{"compound": "hydrogen-passivated Si0.5Ge0.5(100)-(2×1) surface with a single H on every dimer atom", "system": "reaction PH3 → PH2* + H* (opening one of the surface's Si-Ge bonds), simulation cell cross-section 1.22 nm²", "method": "r²SCAN+rVV10", "remark": "one random arrangement of the alloy", "newly formed P-Ge bond length in the product [Å]": 2.35, "newly formed H-Si bond length in the product [Å]": 1.49}